{"compound": "TaP", "space_group": "I4₁md", "system": "free-standing [100] NW (diameter 0.98 nm), 16 atoms per repeat, as Ta8P8", "method": "DFT (r2SCAN)", "remark": "magnetic here, unlike the bulk, perhaps spuriously", "DOS at E_F [states/(eV atom)]": 0.259}
{"compound": "Ni2Al3", "space_group": "P-3m1", "system": "antisite disorder, long-range order parameter 0.00, where 1 is ordered and 0 random", "method": "DFT-PBEsol", "remark": "the lattice partly rebuilt itself on relaxing; a cell changed shape, which a film might not allow", "DOS at E_F [states/(eV atom)]": 0.38, "E − E_perfect per atom [eV/atom]": 0.242}